Calculated properties

According to PBEsol on HSE06 geometries, the point defect Fe_{i} in baddeleyite-type HfO2 (charge +1, spin 3/2, about Ci symmetry, nucleus: Hf with 7 O at 2.03 to 2.26 Å, 4.68 Å from the atom with the most spin, mean of 2 alike) (remark: hardly checked against measurements for such a metal; the isotropic part lacks core polarization) has a ¹⁷⁷Hf isotropic hyperfine parameter a_iso of 1.11 MHz and a ¹⁷⁷Hf anisotropic hyperfine parameter b (A∥ = a + 2b) of 0.18 MHz.